Relaxed structures from a DFT study of interstitial H near the interface of SiO2 on Ge(001)

They can include metastable forms and reference structures, such as a clean host or a free molecule. Learned potentials proposed many of the starting structures, and made any amorphous part.

A periodic cell (Ge96H5O71Si30, net moment 1 μB), relaxed in r2SCAN:
202
Lattice="11.3532 0 0 0 11.3532 0 -0.0758 -0.4005 28.642" pbc="T T T"
O 11.318 5.818 0.342
O 5.678 11.224 0.396
Ge 9.816 10.107 0.647
Ge 6.895 6.867 0.805
Ge 10.267 4.497 0.873
H 10.453 1.825 0.985
Ge 4.517 10.065 1.046
Ge 6.72 1.134 1.074
Ge 2.023 1.855 1.096
Ge 3.658 3.702 1.052
Ge 1.162 6.834 1.164
Ge 11.256 2.615 2.099
Ge 8.407 5.502 2.179
Ge 11.183 8.606 2.174
Ge 5.622 8.336 2.321
Ge 8.46 11.291 2.311
Ge 5.467 2.738 2.381
Ge 2.679 5.444 2.445
Ge 2.864 11.306 2.377
Ge 9.813 7.046 3.592
Ge 7.027 4.12 3.682
Ge 4.164 6.936 3.723
Ge 7.087 9.775 3.715
Ge 1.331 9.867 3.669
Ge 9.884 1.335 3.752
Ge 4.23 1.273 3.891
Ge 1.284 4.08 3.873
Ge 8.435 2.731 5.145
Ge 5.625 5.548 5.126
Ge 11.204 5.612 5.106
Ge 2.733 8.4 5.093
Ge 8.467 8.374 5.145
Ge 2.76 2.678 5.242
Ge 5.668 11.178 5.188
Ge 11.298 11.25 5.152
Ge 1.325 6.985 6.541
Ge 4.169 9.786 6.547
Ge 1.334 1.281 6.621
Ge 7.056 1.285 6.583
Ge 4.206 4.14 6.575
Ge 9.828 4.185 6.554
Ge 7.027 6.97 6.555
Ge 9.885 9.803 6.558
Ge 5.616 2.705 7.99
Ge 11.267 2.756 7.958
Ge 2.764 5.564 7.959
Ge 8.426 5.567 7.998
Ge 5.595 8.376 7.954
Ge 11.286 8.396 7.998
Ge 2.767 11.209 7.991
Ge 8.471 11.22 7.981
Ge 4.19 1.276 9.401
Ge 9.876 1.32 9.368
Ge 1.354 4.139 9.394
Ge 7.031 4.133 9.411
Ge 4.19 6.97 9.384
Ge 9.856 6.975 9.421
Ge 1.347 9.817 9.422
Ge 7.012 9.799 9.37
Ge 5.607 -0.149 10.807
Ge 11.28 -0.07 10.802
Ge 2.768 2.695 10.812
Ge 8.459 2.698 10.799
Ge 5.6 5.549 10.809
Ge 11.295 5.551 10.821
Ge 2.793 8.399 10.797
Ge 8.418 8.409 10.816
Ge 7.045 1.262 12.2
Ge 4.207 4.103 12.216
Ge 9.891 4.085 12.221
Ge 1.382 6.998 12.198
Ge 6.997 6.983 12.241
Ge 9.818 9.893 12.191
Ge 1.349 1.298 12.271
Ge 4.189 9.803 12.255
Ge 11.298 8.508 13.504
Ge 5.65 2.658 13.609
Ge 2.799 5.542 13.593
Ge 8.445 5.516 13.565
Ge 2.748 -0.156 13.684
Ge 8.404 -0.108 13.712
Ge 11.288 2.696 13.721
Ge 5.571 8.385 13.709
Ge 9.923 6.999 14.803
Ge 4.188 1.282 15.044
Ge 7.078 4.074 15.006
Ge 1.339 4.225 15.067
Ge 4.133 6.96 15.113
Ge 1.34 9.771 15.121
Ge 9.842 1.282 15.171
Ge 6.975 9.796 15.152
Ge 0.376 6.192 16.201
Ge 3.045 3.017 16.3
Ge 5.483 5.312 16.337
Ge 8.703 8.466 16.267
Ge 8.793 3.077 16.44
Ge 2.23 7.862 16.361
Ge 5.537 -0.101 16.537
Ge 11.01 10.925 16.515
H 9.871 4.148 16.597
O 9.965 9.543 16.843
O 4.219 4.206 16.907
O 6.649 0.993 17.374
O 2.438 2.331 17.827
O 6.462 5.695 17.78
O 10.858 6.061 17.756
O 8.286 7.647 17.767
H 2.519 8.189 17.823
O 4.591 10.453 17.835
O 8.378 2.727 18.137
O 5.723 8.12 18.1
O 11.275 0.012 18.221
Si 6.941 7.095 18.447
Si 7.05 1.943 18.625
O 1.278 4.519 18.719
Si 5.17 9.393 18.925
O 5.875 2.977 18.987
Si 2.209 3.268 19.12
Si 0.152 5.587 19.157
O 8.943 10.574 19.349
Si 10.548 10.739 19.533
O 3.561 3.904 19.702
O 6.394 10.012 19.755
O 0.826 6.868 19.886
O 4.053 8.864 19.948
O 11.086 9.255 19.875
O 7.29 1.108 19.98
Si 5.081 3.736 20.147
O 10.395 4.891 20.086
O 7.254 7.034 20.053
Si 7.632 10.907 20.225
O 1.562 2.411 20.328
O 5.598 5.218 20.443
O 10.841 0.365 20.785
Si 0.511 8.189 20.767
Si 6.875 5.882 21.14
O 9.546 2.625 21.212
Si 9.571 4.241 21.304
O 8.067 4.802 21.254
Si 3.413 8.389 21.346
O 1.875 8.879 21.312
O 3.376 6.765 21.479
O 5.162 2.983 21.581
O 1.672 4.546 21.827
O 7.866 10.645 21.795
Si 10.44 1.453 21.902
Si 1.612 2.9 21.877
O 11.063 7.689 22.091
Si 2.667 5.684 22.467
O 0.364 2.175 22.577
O 6.469 6.386 22.636
O 4.224 9.077 22.568
O 2.899 2.416 22.709
O 10.307 4.623 22.701
Si 4.262 3.263 22.901
O 9.67 0.685 23.1
Si 8.186 0.068 23.178
O 3.866 4.823 23.15
O 7.178 1.31 23.409
O 1.758 6.566 23.478
O 4.877 0.131 23.573
Si 0.359 7.401 23.554
Si 4.376 9.986 23.9
O 8.307 5.332 24.116
Si 5.801 1.272 24.246
O 5.079 2.711 24.159
Si 9.898 5.157 24.163
Si 7.049 6.318 24.158
O 0.629 8.829 24.244
O 10.659 6.556 24.432
O 7.977 10.369 24.384
O 7.558 7.795 24.537
O 2.929 10.138 24.581
O 5.506 9.361 24.888
Si 7.106 9.226 25.122
Si 1.655 9.473 25.296
O 10.216 4.148 25.387
O 6.106 5.739 25.367
O 6.104 1.014 25.823
O 8.305 2.462 26.082
O 0.852 10.575 26.175
O 2.217 8.295 26.258
Si 9.195 3.729 26.575
H 9.654 7.916 26.67
O 7.497 9.257 26.703
Si 6.884 2.071 26.774
O 6.01 3.455 26.846
Si 6.517 4.999 26.774
O 8.149 4.954 26.902
Si 8.637 8.49 27.577
Si 2.478 8.364 27.845
Si 0.825 10.84 27.774
O 9.951 3.337 27.935
O 1.675 0.827 28.077
O 5.911 5.77 28.074
O 7.219 1.494 28.231
O 3.974 8.867 28.171
H 3.942 3.669 28.265
O 10.718 -0.385 28.446
O 2.161 6.931 28.488
O 1.472 9.5 28.473
O 8.041 7.395 28.584

A periodic cell (Ge96H5O71Si30, net moment 1 μB), relaxed in r2SCAN:
202
Lattice="11.3532 0 0 0 11.3532 0 -0.0758 -0.4005 28.642" pbc="T T T"
O 11.253 5.584 0.382
O 5.611 11.235 0.37
Ge 9.783 10.138 0.67
Ge 7.067 6.858 0.829
Ge 6.703 1.115 1.033
Ge 3.624 3.707 1.05
Ge 10.111 4.329 0.965
Ge 1.976 1.864 1.146
Ge 1.032 6.726 1.139
Ge 4.497 10.055 1.082
Ge 11.15 8.581 2.167
Ge 5.477 2.767 2.336
Ge 8.464 5.547 2.348
Ge 5.698 8.347 2.297
Ge 8.428 11.305 2.321
Ge 0.037 2.771 2.357
Ge 2.678 5.479 2.431
Ge 2.856 11.316 2.407
Ge 9.902 1.346 3.708
Ge 6.998 4.14 3.712
Ge 4.194 6.957 3.691
Ge 9.836 7.103 3.699
Ge 1.326 9.847 3.658
Ge 7.097 9.789 3.752
Ge 4.251 1.308 3.882
Ge 1.334 4.133 3.924
Ge 8.451 2.742 5.126
Ge 5.607 5.563 5.148
Ge 2.758 8.411 5.083
Ge 11.295 11.252 5.134
Ge 11.243 5.649 5.157
Ge 8.479 8.428 5.216
Ge 5.675 11.21 5.197
Ge 2.804 2.719 5.268
Ge 4.175 9.809 6.548
Ge 1.344 1.299 6.598
Ge 7.078 1.311 6.589
Ge 4.222 4.165 6.626
Ge 9.838 4.199 6.554
Ge 1.358 7.019 6.572
Ge 7.025 6.988 6.568
Ge 9.9 9.851 6.605
Ge 8.48 -0.092 8.013
Ge 5.647 2.729 8.01
Ge 11.281 2.771 7.955
Ge 2.776 5.59 7.995
Ge 8.437 5.584 8.002
Ge 5.599 8.399 7.965
Ge 11.31 8.428 8.018
Ge 2.77 11.232 7.989
Ge 4.202 1.296 9.402
Ge 9.89 1.357 9.387
Ge 1.358 4.157 9.406
Ge 7.053 4.155 9.432
Ge 4.202 6.999 9.408
Ge 9.871 6.995 9.425
Ge 1.365 9.847 9.441
Ge 7.02 9.821 9.381
Ge 5.614 -0.129 10.819
Ge 11.291 -0.042 10.812
Ge 2.78 2.715 10.818
Ge 8.478 2.727 10.824
Ge 5.617 5.574 10.82
Ge 11.301 5.569 10.835
Ge 2.806 8.427 10.818
Ge 8.431 8.429 10.822
Ge 7.056 1.282 12.212
Ge 4.221 4.124 12.219
Ge 9.901 4.111 12.248
Ge 1.388 7.021 12.209
Ge 9.827 9.921 12.196
Ge 1.36 1.322 12.28
Ge 7.011 7.005 12.252
Ge 4.201 9.827 12.275
Ge 11.301 8.537 13.511
Ge 5.66 2.679 13.619
Ge 8.45 5.538 13.584
Ge 2.816 5.564 13.595
Ge 2.756 -0.129 13.694
Ge 8.415 -0.088 13.727
Ge 11.299 2.713 13.736
Ge 5.589 8.406 13.721
Ge 9.925 7.027 14.81
Ge 7.087 4.089 15.025
Ge 4.195 1.304 15.053
Ge 1.357 4.242 15.065
Ge 4.154 6.975 15.12
Ge 1.349 9.795 15.127
Ge 9.854 1.299 15.194
Ge 6.992 9.81 15.171
Ge 0.4 6.219 16.168
Ge 3.054 3.039 16.31
Ge 8.712 8.478 16.304
Ge 5.492 5.324 16.358
Ge 2.247 7.884 16.353
Ge 5.537 -0.09 16.538
Ge 8.799 3.091 16.465
Ge 11.024 10.936 16.537
H 9.873 4.165 16.636
O 4.218 4.23 16.935
O 9.984 9.55 16.867
O 6.635 1.012 17.384
O 10.87 6.115 17.716
O 2.418 2.349 17.828
O 6.478 5.705 17.8
O 8.276 7.685 17.816
H 2.513 8.196 17.824
O 4.585 10.46 17.831
O 5.697 8.114 18.119
O 11.298 0.008 18.248
O 8.368 2.735 18.159
Si 6.93 7.109 18.477
Si 7.033 1.958 18.636
O 1.278 4.556 18.702
Si 5.156 9.403 18.926
O 5.863 2.999 18.995
Si 2.178 3.287 19.117
Si 0.121 5.6 19.117
O 8.934 10.621 19.331
Si 10.537 10.747 19.547
O 3.533 3.886 19.73
O 6.392 10.012 19.744
O 10.319 4.854 19.949
O 0.754 6.855 19.918
O 11.031 9.251 19.908
O 7.254 1.118 19.993
O 4.036 8.896 19.958
O 7.219 7.044 20.091
Si 5.06 3.74 20.16
Si 7.621 10.919 20.216
O 1.49 2.451 20.319
O 5.552 5.23 20.462
O 10.831 0.36 20.811
Si 0.467 8.186 20.79
O 9.519 2.62 21.189
Si 9.533 4.237 21.206
O 8.022 4.777 21.213
Si 6.84 5.874 21.159
Si 3.384 8.381 21.336
O 1.846 8.868 21.302
O 3.363 6.755 21.439
O 5.157 2.983 21.592
O 1.65 4.568 21.844
O 7.874 10.635 21.78
Si 10.413 1.465 21.905
Si 1.573 2.924 21.871
O 11.046 7.701 22.136
O 10.319 4.702 22.545
Si 2.669 5.694 22.459
O 0.327 2.204 22.584
O 4.178 9.031 22.588
O 2.869 2.421 22.678
O 6.463 6.332 22.682
Si 4.236 3.256 22.898
O 9.629 0.715 23.109
O 3.856 4.82 23.15
Si 8.158 0.062 23.167
O 7.116 1.279 23.378
O 4.817 0.097 23.531
O 1.801 6.615 23.474
Si 0.376 7.4 23.58
Si 4.334 9.957 23.904
Si 9.949 5.121 24.047
O 8.37 5.333 24.082
Si 5.739 1.228 24.216
O 5.025 2.672 24.163
Si 7.093 6.283 24.189
O 0.589 8.824 24.298
O 10.734 6.47 24.445
O 7.956 10.356 24.37
O 7.545 7.782 24.551
O 2.895 10.13 24.601
O 5.484 9.349 24.884
O 10.257 3.949 25.12
Si 7.085 9.219 25.121
Si 1.621 9.485 25.335
O 6.276 5.655 25.465
O 6.045 0.916 25.785
O 8.327 2.213 25.928
O 0.817 10.591 26.215
Si 9.319 3.432 26.32
O 2.188 8.316 26.296
H 9.735 8.086 26.611
Si 6.919 1.915 26.713
O 7.484 9.262 26.702
O 6.123 3.332 26.829
Si 6.722 4.843 26.823
O 8.367 4.644 26.882
O 10.345 2.854 27.471
Si 8.672 8.524 27.545
H 10.221 1.918 27.688
Si 0.788 10.857 27.818
Si 2.383 8.334 27.893
O 1.635 0.844 28.117
O 7.321 1.329 28.154
H 3.885 3.653 28.249
O 6.159 5.56 28.166
O 3.886 8.772 28.275
O 1.972 6.887 28.438
O 8.161 7.284 28.427
O 10.679 -0.295 28.496
O 1.398 9.501 28.511

A periodic cell (Ge96H5O71Si30, charge +1), relaxed in r2SCAN:
202
Lattice="11.3532 0 0 0 11.3532 0 -0.0758 -0.4005 28.642" pbc="T T T"
O 5.471 11.295 0.337
O 11.299 5.698 0.36
Ge 9.923 10.002 0.599
Ge 6.939 0.748 0.783
Ge 6.901 6.837 0.806
Ge 10.261 4.358 0.872
Ge 3.633 3.682 1.04
Ge 2.004 1.829 1.09
Ge 1.142 6.762 1.116
Ge 4.467 9.994 1.053
H 6.404 2.079 1.687
Ge 8.434 5.468 2.151
Ge 11.217 8.532 2.175
Ge 0.058 2.734 2.28
Ge 5.635 8.303 2.326
Ge 8.544 11.087 2.307
Ge 2.697 5.455 2.425
Ge 2.837 11.272 2.365
Ge 5.344 2.898 2.587
Ge 9.883 1.343 3.639
Ge 9.822 7.008 3.592
Ge 7.05 4.205 3.747
Ge 4.153 6.942 3.731
Ge 7.063 9.722 3.749
Ge 1.32 9.841 3.67
Ge 4.198 1.215 3.912
Ge 1.313 4.104 3.883
Ge 8.445 2.714 5.111
Ge 11.22 5.609 5.123
Ge 2.724 8.396 5.105
Ge 11.27 11.251 5.106
Ge 5.611 5.589 5.174
Ge 8.485 8.343 5.156
Ge 5.675 11.165 5.21
Ge 2.761 2.688 5.255
Ge 9.84 4.161 6.544
Ge 9.888 9.803 6.55
Ge 1.315 1.272 6.599
Ge 7.071 1.284 6.579
Ge 4.214 4.133 6.594
Ge 1.325 6.983 6.559
Ge 7.034 6.98 6.591
Ge 4.168 9.77 6.559
Ge 5.631 2.702 7.994
Ge 11.27 2.743 7.961
Ge 8.435 5.546 7.998
Ge 2.765 5.557 7.971
Ge 5.597 8.379 7.98
Ge 11.29 8.4 8.001
Ge 2.757 11.205 7.98
Ge 8.475 11.212 7.98
Ge 4.188 1.272 9.391
Ge 9.878 1.31 9.371
Ge 1.355 4.13 9.398
Ge 7.039 4.125 9.422
Ge 4.192 6.961 9.396
Ge 9.86 6.968 9.417
Ge 1.352 9.814 9.427
Ge 7.016 9.803 9.382
Ge 5.605 -0.148 10.808
Ge 11.283 -0.077 10.806
Ge 2.773 2.69 10.813
Ge 8.464 2.689 10.805
Ge 5.605 5.542 10.818
Ge 11.299 5.546 10.821
Ge 2.795 8.393 10.803
Ge 8.421 8.4 10.817
Ge 7.044 1.259 12.204
Ge 4.21 4.096 12.223
Ge 9.897 4.08 12.222
Ge 1.384 6.989 12.204
Ge 7.001 6.978 12.248
Ge 9.823 9.883 12.192
Ge 1.353 1.293 12.272
Ge 4.195 9.797 12.255
Ge 11.297 8.495 13.508
Ge 5.651 2.652 13.616
Ge 2.804 5.537 13.601
Ge 8.451 5.509 13.567
Ge 2.752 -0.163 13.679
Ge 8.408 -0.113 13.707
Ge 11.294 2.693 13.723
Ge 5.577 8.382 13.714
Ge 9.92 6.992 14.813
Ge 4.183 1.274 15.043
Ge 7.087 4.066 15.006
Ge 1.341 4.221 15.075
Ge 4.142 6.955 15.122
Ge 1.35 9.758 15.111
Ge 9.847 1.274 15.168
Ge 6.983 9.797 15.152
Ge 0.373 6.187 16.211
Ge 3.049 3.01 16.305
Ge 5.502 5.308 16.341
Ge 8.703 8.466 16.277
Ge 8.799 3.067 16.443
Ge 2.233 7.855 16.367
Ge 5.537 -0.104 16.531
Ge 11.026 10.914 16.497
H 9.88 4.134 16.598
O 9.989 9.526 16.827
O 4.233 4.199 16.887
O 6.628 1.01 17.365
O 2.449 2.335 17.837
O 6.491 5.677 17.782
O 10.844 6.055 17.758
O 8.269 7.676 17.786
H 2.521 8.196 17.826
O 4.595 10.428 17.814
O 8.374 2.72 18.135
O 5.686 8.068 18.124
O -0.029 0.001 18.194
Si 6.939 7.083 18.463
Si 7.037 1.951 18.621
O 1.23 4.487 18.735
Si 5.176 9.381 18.915
O 5.873 2.996 18.984
Si 2.218 3.279 19.127
Si 0.132 5.586 19.165
O 8.971 10.629 19.29
Si 10.574 10.754 19.506
O 3.562 3.983 19.648
O 6.442 9.989 19.686
O 0.823 6.871 19.873
O 11.072 9.26 19.867
O 7.269 1.103 19.971
O 4.071 8.914 19.979
Si 5.064 3.761 20.13
O 10.373 4.923 20.113
O 7.271 7.02 20.068
Si 7.655 10.905 20.175
O 1.642 2.405 20.359
O 5.604 5.224 20.471
O 10.873 0.386 20.752
Si 0.505 8.194 20.752
O 9.556 2.631 21.213
Si 6.884 5.881 21.165
Si 9.571 4.245 21.33
O 8.062 4.791 21.303
Si 3.405 8.405 21.35
O 1.866 8.889 21.296
O 5.092 2.976 21.548
O 3.378 6.78 21.46
O 7.905 10.609 21.739
O 1.684 4.557 21.834
Si 10.457 1.454 21.882
Si 1.629 2.91 21.902
O 11.063 7.692 22.082
Si 2.678 5.704 22.46
O 0.368 2.181 22.573
O 4.184 9.068 22.608
O 10.31 4.618 22.731
O 6.485 6.388 22.666
O 2.885 2.449 22.795
Si 4.259 3.291 22.901
Si 8.205 0.044 23.116
O 9.69 0.66 23.068
O 3.883 4.854 23.15
O 7.192 1.288 23.314
O 4.86 0.153 23.5
O 1.774 6.596 23.47
Si 0.374 7.425 23.54
Si 4.35 10.027 23.898
Si 5.817 1.276 24.149
O 5.139 2.738 24.12
Si 9.927 5.18 24.188
O 8.337 5.365 24.171
Si 7.049 6.311 24.19
O 0.635 8.865 24.216
O 7.976 10.358 24.333
O 10.688 6.58 24.439
O 7.496 7.798 24.609
O 2.913 10.223 24.598
O 5.487 9.434 24.907
Si 7.085 9.266 25.117
Si 1.641 9.517 25.278
O 10.256 4.187 25.43
O 6.122 5.682 25.392
O 6.131 0.99 25.723
O 8.327 2.475 25.994
O 2.229 8.331 26.219
O 0.801 10.573 26.188
Si 9.22 3.708 26.573
H 9.55 7.786 26.607
Si 6.92 2.03 26.668
O 7.525 9.345 26.698
Si 6.538 4.949 26.794
O 6.046 3.394 26.876
O 8.17 4.915 26.96
Si 8.624 8.473 27.528
Si 2.441 8.324 27.809
Si 0.829 10.848 27.784
O 9.927 3.209 27.935
O 1.685 0.838 28.062
O 7.3 1.345 28.082
O 5.919 5.716 28.093
O 3.952 8.727 28.216
H 4.044 3.609 28.283
O 2.03 6.881 28.372
O 1.489 9.498 28.457
O 10.769 -0.355 28.562
O 7.948 7.505 28.612

A periodic cell (Ge96H5O71Si30, charge +1), relaxed in r2SCAN:
202
Lattice="11.3532 0 0 0 11.3532 0 -0.0758 -0.4005 28.642" pbc="T T T"
O 11.346 5.647 0.294
O 5.657 11.273 0.353
Ge 9.82 10.085 0.641
Ge 6.932 6.88 0.808
Ge 10.262 4.387 0.912
Ge 3.613 3.7 1.018
Ge 4.5 10.074 1.014
Ge 1.982 1.848 1.092
Ge 1.118 6.771 1.11
Ge 6.695 1.071 1.181
Ge 11.175 8.563 2.15
Ge 8.434 5.499 2.178
Ge 0.053 2.745 2.312
Ge 5.453 2.789 2.348
Ge 5.642 8.361 2.296
Ge 8.483 11.23 2.331
Ge 2.693 5.471 2.42
Ge 2.854 11.305 2.358
Ge 9.826 7.035 3.605
Ge 1.338 9.836 3.637
Ge 9.909 1.341 3.69
Ge 7.037 4.132 3.673
Ge 4.181 6.951 3.696
Ge 7.073 9.762 3.747
Ge 4.233 1.279 3.863
Ge 1.324 4.124 3.891
Ge 8.453 2.724 5.111
Ge 5.63 5.556 5.114
Ge 11.226 5.624 5.128
Ge 2.746 8.397 5.081
Ge 11.309 11.243 5.109
Ge 2.784 2.7 5.239
Ge 8.479 8.364 5.155
Ge 5.665 11.194 5.189
Ge 9.837 4.177 6.542
Ge 4.17 9.788 6.542
Ge 9.898 9.812 6.546
Ge 1.343 1.28 6.59
Ge 7.073 1.292 6.572
Ge 4.226 4.147 6.579
Ge 1.34 6.997 6.55
Ge 7.03 6.965 6.557
Ge 11.277 2.747 7.946
Ge 5.635 2.712 7.987
Ge 2.775 5.565 7.962
Ge 8.434 5.559 7.993
Ge 5.598 8.377 7.951
Ge 11.297 8.408 7.996
Ge 2.767 11.211 7.981
Ge 8.479 11.221 7.973
Ge 4.197 1.278 9.389
Ge 9.884 1.318 9.364
Ge 1.361 4.134 9.387
Ge 7.042 4.133 9.418
Ge 4.197 6.972 9.388
Ge 9.865 6.975 9.412
Ge 1.355 9.822 9.425
Ge 7.019 9.798 9.365
Ge 5.611 -0.15 10.801
Ge 11.283 -0.071 10.805
Ge 2.775 2.693 10.808
Ge 8.469 2.695 10.8
Ge 5.606 5.549 10.812
Ge 11.302 5.548 10.815
Ge 2.797 8.398 10.8
Ge 8.423 8.404 10.811
Ge 7.048 1.259 12.198
Ge 4.21 4.101 12.218
Ge 9.899 4.085 12.222
Ge 1.385 6.992 12.201
Ge 7.003 6.982 12.245
Ge 9.822 9.886 12.191
Ge 1.354 1.297 12.271
Ge 4.195 9.802 12.255
Ge 11.296 8.497 13.509
Ge 5.651 2.653 13.611
Ge 2.803 5.537 13.601
Ge 8.45 5.512 13.568
Ge 2.751 -0.159 13.683
Ge 8.407 -0.113 13.709
Ge 11.295 2.695 13.724
Ge 5.575 8.383 13.713
Ge 9.92 6.993 14.817
Ge 4.185 1.278 15.047
Ge 7.081 4.069 15.006
Ge 1.342 4.222 15.078
Ge 4.138 6.955 15.122
Ge 1.345 9.761 15.118
Ge 9.845 1.276 15.169
Ge 6.978 9.796 15.155
Ge 0.37 6.184 16.217
Ge 3.051 3.013 16.313
Ge 5.495 5.308 16.348
Ge 8.699 8.465 16.281
Ge 8.792 3.068 16.442
Ge 2.229 7.856 16.369
Ge 5.53 -0.109 16.539
Ge 11.017 10.917 16.509
H 9.873 4.135 16.601
O 9.977 9.532 16.84
O 4.23 4.201 16.913
O 6.626 0.992 17.386
O 2.454 2.329 17.846
O 6.481 5.68 17.792
O 10.845 6.038 17.769
O 8.271 7.669 17.79
H 2.519 8.193 17.828
O 4.582 10.425 17.824
O 8.369 2.72 18.137
O 5.693 8.079 18.134
O 11.291 0.005 18.214
Si 6.938 7.083 18.468
Si 7.04 1.942 18.631
O 1.256 4.493 18.743
Si 5.16 9.38 18.927
O 5.873 2.98 19.007
Si 2.216 3.264 19.138
Si 0.142 5.575 19.173
O 8.947 10.587 19.322
Si 10.551 10.737 19.52
O 3.559 3.932 19.708
O 6.402 10.002 19.726
O 0.824 6.863 19.884
O 11.069 9.248 19.872
O 7.285 1.103 19.986
O 4.052 8.888 19.98
O 10.396 4.903 20.134
O 7.266 7.019 20.076
Si 5.075 3.741 20.16
Si 7.635 10.899 20.2
O 1.597 2.398 20.357
O 5.605 5.213 20.479
O 10.84 0.361 20.778
Si 0.495 8.182 20.761
O 9.55 2.623 21.233
Si 6.886 5.875 21.169
Si 9.577 4.236 21.345
O 8.073 4.796 21.31
O 1.854 8.873 21.316
Si 3.391 8.385 21.356
O 3.365 6.76 21.478
O 5.134 2.979 21.594
O 7.872 10.616 21.77
Si 10.442 1.439 21.902
Si 1.614 2.891 21.902
O 1.666 4.539 21.856
O 11.046 7.676 22.086
Si 2.658 5.688 22.477
O 0.364 2.155 22.59
O 4.173 9.053 22.611
O 6.484 6.372 22.675
O 2.888 2.424 22.766
O 10.304 4.596 22.759
Si 4.25 3.277 22.918
Si 8.182 0.038 23.148
O 9.663 0.664 23.097
O 3.862 4.836 23.174
O 7.167 1.28 23.381
O 4.838 0.126 23.545
O 1.754 6.585 23.483
Si 0.354 7.419 23.547
Si 4.327 9.99 23.916
Si 5.779 1.254 24.188
O 5.094 2.711 24.164
Si 9.918 5.172 24.208
O 8.323 5.334 24.196
Si 7.044 6.296 24.199
O 0.605 8.863 24.217
O 10.667 6.577 24.45
O 7.952 10.347 24.361
O 7.502 7.779 24.617
O 2.891 10.189 24.614
O 5.469 9.393 24.912
Si 7.068 9.239 25.134
Si 1.6 9.513 25.292
O 6.102 5.68 25.402
O 10.257 4.196 25.474
O 6.099 0.992 25.787
O 8.318 2.481 26.004
O 2.157 8.328 26.248
O 0.767 10.591 26.183
Si 6.893 2.082 26.641
Si 9.201 3.732 26.598
H 9.642 7.977 26.61
O 7.481 9.325 26.712
Si 6.514 4.986 26.821
O 6.028 3.413 26.916
O 8.145 4.925 26.959
Si 8.628 8.516 27.542
Si 2.416 8.382 27.833
Si 0.767 10.869 27.782
O 9.786 3.158 28.001
O 1.622 0.858 28.064
O 7.402 1.394 28.127
O 5.905 5.732 28.124
H 8.358 1.587 28.227
H 3.88 3.651 28.222
O 3.921 8.874 28.158
O 2.092 6.936 28.443
O 10.682 -0.317 28.514
O 8.037 7.373 28.495
O 1.418 9.524 28.471
